DFT results

According to r2SCAN+rVV10, the (010) surface of FeN2 [Pnnm] (9.1 Å film) has a surface energy σ of 1.5 J m⁻². According to rVV10, the (110) surface plane of tetragonal GaBa$_{5}$ [P4/mmm, No. 123] (film thickness 8.8 Å) has a surface energy σ of 0.4 J m⁻². At the PBEsol level, the (0001) surface of BaPb3 [R-3m] (14.3 Å film) shows a surface energy σ of 0.4 J m⁻². At the HSE06 level, the (11-20) surface plane of rhombohedral CdK$_{2}$Cs$_{2}$P$_{2}$ [R-3m, No. 166] (film thickness 14.4 Å) shows a surface energy σ of 0.2 J m⁻². At the r2SCAN+SOC level, the (10-10) surface of RuB [P63/mmc] (7.4 Å film) (remark: doubtful: it includes the strain energy of another functional's geometry) shows a surface energy σ of 2.3 J m⁻². According to MACE-MPA-0 (machine-learned potential), the (11-20) surface plane of trigonal Al$_{3}$CoRhRu [P3m1, No. 156] (film thickness 6.2 Å) has a surface energy σ of 2.1 J m⁻². According to PBEsol, the (101) surface plane of tetragonal TaMgN$_{2}$ [I4$_{1}$/amd, No. 141] (film thickness 7.7 Å) has a surface energy σ of 2.4 J m⁻². According to WC, the (010) surface plane of monoclinic MnCoS$_{3}$ [P2$_{1}$/m, No. 11] (film thickness 9.8 Å) (remark: doubtful: it includes the strain energy of another functional's geometry) has a surface energy σ of 0.9 J m⁻². According to HSE06, the (001) surface plane of tetragonal AgDyTe$_{2}$ [P-42$_{1}$m, No. 113] (film thickness 4.7 Å) (remark: doubtful: it includes the strain energy of another functional's geometry) has a surface energy σ of 0.2 J m⁻². At the PBEsol level, the (0001) surface of CuZnAs [P-3m1] (14.4 Å film) shows a surface energy σ of 0.6 J m⁻². At the HSE06 level, the (100) surface plane of monoclinic Sn$_{2}$NiCu$_{2}$Au [C2/m, No. 12] (film thickness 19.5 Å) (remark: doubtful: it includes the strain energy of another functional's geometry) shows a surface energy σ of 0.9 J m⁻². At the r2SCAN level, a (001) slab of uranium ruthenium carbide U<sub>2</sub>RuC<sub>2</sub> [#139] (6.2 Å film) shows a surface energy σ of 1.9 J m⁻².